First-principles data

amorphous InGaZnO4 of low density (4.75 g/cm³), O atom (neighbours Zn at 1.91 Å (which has 4 O), In at 2.07 Å (4 O), In at 2.20 Å (5 O); 2.87 Å from the defect) at an O vacancy (charge 0; the missing O was bonded to 3 In; nearest metals In at 1.8 Å, In at 1.9 Å, In at 2.3 Å, Ga at 3.2 Å and Zn at 3.6 Å), 1 eV broadening, energy scale calibrated to ZnO's measured peak
functional: LAK with a full core hole on r2SCAN geometries
remark: not checked against measurements; a learned potential made the glass
O K-edge XAS peak cross-section (1st of 3 peaks): 0.75 Mb
σ_peak (O K-edge, 2nd of 3 peaks): 0.59 Mb
σ_peak (O K-edge XAS, peak 3 of 3): 0.44 Mb

amorphous In-Ga oxide (In:Ga = 1:5), O atom (neighbours Ga at 1.95 Å (which has 4 O), Ga at 1.98 Å (5 O), Ga at 2.01 Å (5 O), Ga at 2.27 Å (5 O); 3.87 Å from the defect) at an O vacancy (charge +2; the missing O was bonded to 1 In and 2 Ga; nearest metals Ga at 2.4 Å, Ga at 2.6 Å, In at 2.6 Å, In at 3.0 Å and Ga at 3.1 Å), 1 eV broadening, energy scale calibrated to ZnO's measured peak
functional: r2SCAN with half a core hole
remark: not checked against measurements; a learned potential made the glass; includes a lasting rearrangement of the glass
O K-edge XAS peak cross-section (1st of 3 peaks): 1.42 Mb
σ_peak (O K-edge, 2nd of 3 peaks): 0.85 Mb
σ_peak (O K-edge XAS, peak 3 of 3): 0.50 Mb

In-Ga-Zn oxide (amorphous, 1:4:1 metal atomic ratio), O atom (neighbours Ga at 1.86 Å (which has 4 O), Ga at 1.92 Å (5 O), In at 2.09 Å (5 O)), defect-free, melt-quenched sample 2, broadened by 1 eV, energy scale aligned to the experimental peak of ZnO
functional: r2SCAN with half a core hole
remark: not checked against measurements; a learned potential made the glass
O K-edge XAS peak cross-section (1st of 2 peaks): 1.18 Mb
σ_peak (O K-edge, 2nd of 2 peaks): 1.14 Mb